First-principles data

Within r2SCAN+rVV10, monoclinic (P21/c) ZrO2 with Ba on 6.25% of the cation sites and compensating vacancies on 3.12% of the O sites (clamped to the polar phase's (001) plane at +2% biaxial strain, in its own lowest orientation, one quasi-random Zr30Ba2O62 cell) is found to have a ρ of 5.822 g/cc and an effective polar optical phonon frequency of 337 1/cm. Within r2SCAN+rVV10, monoclinic (P21/c) HfO2 with La on 3.12% of the cation sites and Ta on 3.12% of the cation sites (stress-free, one quasi-random Hf30LaTaO64 cell) is found to have a ρ of 10.074 g/cc and an effective polar optical phonon frequency of 338 1/cm. Within r2SCAN+rVV10, Cd-substituted wurtzite ZnO (41.7% cation-site substitution) (stress-free, one quasi-random Zn28Cd20O48 cell) is found to have a ρ of 6.287 g/cc. Within DFT (PBEsol), amorphous YAl (a-YAl) (melt-quenched) (remark: even the perfect host changes shape in PBEsol, so it may not keep this structure; a learned potential made the glass) is found to have a ρ of 4.00 g/cc and a volume change from the Cmcm crystal with as many atoms (uncertain by 0.5 points or more) of -2.5 %. solid In2(C7H17N2O)2(Me)4 (C7H17N2O has SMILES CN(C)CC([O-])CN(C)C) (molecular crystal, space group P-1, 1 formula unit per primitive cell, an ordered model of a disordered crystal) was studied in rev-vdW-DF2, where its mass density equals 1.536 g/cc and its lowest zone-centre optical phonon wavenumber equals 23 1/cm. Within DFT (PBEsol), randomly placed Al vacancies in Al3Zr (space group I4/mmm) (D023 structure, 12.0 per 100 lattice sites, or 16% of the Al sites) (remark: a cell changed shape, which a film might not allow; not fully relaxed) is found to have a mass density of 3.99 g/cc and a volume change relative to the perfect crystal with the same number of lattice sites (uncertainty at least 0.5 percentage points) of -3.0 %. Within r2SCAN+rVV10, monoclinic Hf0.25Zr0.75O2 (P21/c) (stress-free, one quasi-random Zr24Hf8O64 cell) is found to have a ρ of 6.915 g/cc and an effective polar optical phonon frequency of 349 1/cm. t-Hf0.5Zr0.5O2:Be (P42/nmc) with 3.12% Be on the cation sublattice and 1.56% charge-compensating V_O on the O sublattice (clamped to the polar phase's (111) plane at +2% biaxial strain, in its own lowest orientation, one quasi-random Zr16Hf15BeO63 cell) was studied in r2SCAN+rVV10 (remark: the tetragonal cell is distorted, and is tetragonal only on average), where its ρ equals 7.926 g/cc and its effective polar optical phonon frequency equals 267 1/cm. Within r2SCAN+rVV10, polar orthorhombic (Pca21) Hf0.5Zr0.5O2 with Ca on 6.25% of the cation sites and compensating vacancies on 3.12% of the O sites (stress-free, one quasi-random Hf15Zr15Ca2O62 cell) is found to have a ρ of 7.849 g/cc and an effective polar optical phonon frequency of 301 1/cm. monoclinic (P21/c) Hf0.5Zr0.5O2 with Ga on 12.5% of the cation sites and compensating vacancies on 3.12% of the O sites (clamped to the polar phase's (001) plane at +2% biaxial strain, in its own lowest orientation, one quasi-random Hf14Zr14Ga4O62 cell) was studied in r2SCAN+rVV10, where its ρ equals 7.601 g/cc and its effective polar optical phonon frequency equals 341 1/cm. amorphous Mo2C was studied in DFT (r2SCAN) (remark: not checked against measurements; a learned potential made the glass), where its density equals 9.02 g/cm³ and its rough bulk modulus equals 280 GPa. Within r2SCAN+rVV10, tetragonal P42/nmc ZrO2 with Al and Mo substituting 12.5% and 6.25% of the cations, respectively (stress-free, one quasi-random Zr26Al4Mo2O64 cell) (remark: the tetragonal cell is distorted, and is tetragonal only on average) is found to have a ρ of 5.771 g/cc and an effective polar optical phonon frequency of 272 1/cm. monoclinic HfO2 (P21/c) (clamped to the polar phase's (101) plane at +1% biaxial strain, in its own lowest orientation) was studied in r2SCAN+rVV10 (remark: the monoclinic phase is strongly distorted), where its ρ equals 9.755 g/cc and its effective polar optical phonon frequency equals 198 1/cm. Within rev-vdW-DF2, solid Ga(C7H9N)Cl3 (C7H9N has SMILES Cc1cncc(C)c1) (molecular crystal, space group P-1, 2 formula units per primitive cell) is found to have a mass density of 1.750 g/cc and a lowest zone-centre optical phonon wavenumber of 21 1/cm. amorphous Ti54Si36N10 (a-Ti54Si36N10) (melt-quenched) was studied in DFT (PBEsol) (remark: a learned potential made the glass), where its ρ equals 4.39 g/cc. Within r2SCAN+rVV10, Ce-substituted Hf0.5Zr0.5O2 with the tetragonal P42/nmc structure and an Ce cation fraction of 6.25% (clamped to the polar phase's (111) plane at +2% biaxial strain, in its own lowest orientation, one quasi-random Hf15Zr15Ce2O64 cell) (remark: the tetragonal cell is distorted, and is tetragonal only on average) is found to have a ρ of 8.087 g/cc and an effective polar optical phonon frequency of 264 1/cm. Within r2SCAN+rVV10, monoclinic (P21/c) Hf0.5Zr0.5O2 with Si on 18.8% of the cation sites (stress-free, one quasi-random Hf13Zr13Si6O64 cell) (remark: the monoclinic phase is strongly distorted) is found to have a ρ of 7.260 g/cc and an effective polar optical phonon frequency of 346 1/cm. amorphous Ru35Si65 (a-Ru35Si65) (melt-quenched) was studied in DFT (PBEsol) (remark: a learned potential made the glass), where its ρ equals 6.32 g/cc. ZrO2 in the monoclinic P21/c phase with cation-site fractions of 6.25% La and 3.12% Ti and a compensating O-site vacancy fraction of 1.56% (stress-free, one quasi-random Zr29La2TiO63 cell) was studied in r2SCAN+rVV10, where its ρ equals 5.801 g/cc and its effective polar optical phonon frequency equals 332 1/cm. Within r2SCAN+rVV10, polar orthorhombic (Pca21) ZrO2 with Ge on 6.25% of the cation sites ((111) film at -1% biaxial strain, one quasi-random Zr30Ge2O64 cell) is found to have a ρ of 6.062 g/cc and an effective polar optical phonon frequency of 297 1/cm. solid Mo(C5H4tBu)2Br2 (molecular crystal, space group P21212, 2 formula units per primitive cell) was studied in rev-vdW-DF2, where its mass density equals 1.859 g/cc, its shortest lattice parameter equals 6.963 Å, its middle lattice constant equals 10.301 Å, its longest lattice parameter equals 12.409 Å and its lowest zone-centre optical phonon wavenumber equals 14 1/cm. wurtzite GaN with Ca on 8.33% of the cation sites and Ti on 8.33% of the cation sites (stress-free, one quasi-random Ga40Ca4Ti4N48 cell) was studied in r2SCAN+rVV10, where its ρ equals 5.581 g/cc, its effective polar phonon frequency for E ⊥ c equals 529 1/cm and its ω_eff,∥ of the polar phonons (∥ c) equals 470 1/cm. solid Rh2(C3H3N2)2(CO)4 (C3H3N2 has SMILES c1cn[n-]c1) (molecular crystal, space group Pnma, 4 formula units per primitive cell) was studied in rev-vdW-DF2, where its mass density equals 2.282 g/cc, its shortest lattice parameter equals 6.398 Å, its middle lattice constant equals 13.144 Å and its longest lattice parameter equals 15.642 Å. polar orthorhombic (Pca21) ZrO2 with Ba on 3.12% of the cation sites and compensating vacancies on 1.56% of the O sites ((001) film at +1% biaxial strain, one quasi-random Zr31BaO63 cell) was studied in r2SCAN+rVV10, where its ρ equals 5.942 g/cc and its effective polar optical phonon frequency equals 289 1/cm.